Simulation summary

When Sc3V2Si3 (P63/mcm) is calculated with r2SCAN meta-GGA, the electrons outside the atoms per formula unit is 0.38.